Simulation summary

HSE06 gives a (0 1 0) slab of TaIr₅ (space group No. 65) (17.4 Å thick film) a theoretical band-gap energy of 0.00 eV. PBE0@PBE gives a (0 0 1) slab of GeSiO₄ (space group No. 113) (16.8 Å thick film) a theoretical band-gap energy of 3.70 eV. HISS predicts that a (1 1 0) slab of Sc₂RuNi (space group No. 225) (6.7 Å thick film) has a theoretical band-gap energy of 0.00 eV. HSE03+SOC predicts that a (0001) slab of Rh₂Pt (space group No. 164) (6.6 Å thick film) has a theoretical band-gap energy of 0.00 eV. HISS predicts that ilmenite-type zinc metatitanate (space group No. 148) has a theoretical band-gap energy of 5.63 eV. Experiment gives ZnTiO3 (R-3) a band gap of 3.1 eV. LDA predicts that the (110) surface of YScCu2 (space group P4/mmm) (7.0 Å film) has a theoretical band-gap energy of 0.00 eV. PBEsol gives a (010) film of InBi (about 8 Å thick (on the ordered crystal's own axes), with Ga for the outermost In) a theoretical band-gap energy of 0.00 eV. r2SCAN+SOC gives TlCdInBr₆ (space group No. 149) a theoretical band-gap energy of 2.77 eV. HISS gives HgI2 (space group I41/amd) a theoretical band-gap energy of 2.59 eV. In experiments on HgI2 (tetragonal, P42/nmc), the band gap is 2.13 eV (298 K). r2SCAN gives GdIr2Si2 (space group I4/mmm) (remark: not the ground state) a theoretical band-gap energy of 0.00 eV. HSE06 predicts that a (101̄0) slab of Ti₆ZnTe₂ (space group No. 189) (12.2 Å thick film) has a theoretical band-gap energy of 0.00 eV. r2SCAN+SOC gives a (0 0 1) slab of La₂Au₄Ag₃ (space group No. 69) (14.5 Å thick film) a theoretical band-gap energy of 0.00 eV. HSE06 predicts that the (11-20) surface of Mg2Au4AgAl (space group R-3m) (4.5 Å film) has a theoretical band-gap energy of 0.00 eV. HISS predicts that a (1 0 0) slab of indium sulphide (In₂S₃) (space group No. 11) (12.4 Å thick film) has a theoretical band-gap energy of 2.35 eV. As measured, bulk In2S3 (β, I41/amd) has a band gap of 2.0 eV (direct). PBEsol predicts that Rb₄ZnCdPbSn (space group No. 8) has a theoretical band-gap energy of 0.25 eV. HSE06 predicts that CoNi3Cu6 (space group C2) has a theoretical band-gap energy of 0.00 eV. r2SCAN predicts that the (11-20) surface of LaRhP (space group P63/mmc) (8.2 Å film) has a theoretical band-gap energy of 0.00 eV. In the lab, bulk LaRhP (phase not stated) shows a band gap of 0 eV (a metal, no gap). HSE06 gives a sheet of Fe₂Ga₂S₅ (space group No. 164) (thickness 1 layer) (remark: not the ground state) a theoretical band-gap energy of 1.78 eV. HSE06 predicts that a (0 0 1) slab of strontium zirconium oxide (SrZrO₃) (space group No. 15) (11.1 Å thick film) has a theoretical band-gap energy of 4.75 eV. HSE06 gives a (0 0 1) slab of Cs₂VF₄ (space group No. 139) (14.6 Å thick film) (remark: not the ground state) a theoretical band-gap energy of 1.75 eV. HSEsol gives the (110) surface of Hf2MoRu (space group P4/mmm) (4.6 Å film) a theoretical band-gap energy of 0.00 eV. HSE06 gives Rh₆NiAl₅ (space group No. 65) a theoretical band-gap energy of 0.00 eV. HSE12s gives RuCu₈ (space group No. 139) a theoretical band-gap energy of 0.00 eV. HSE06 gives a (1 0 0) slab of MgCd₂O₃ (space group No. 36) (10.5 Å thick film) a theoretical band-gap energy of 2.49 eV.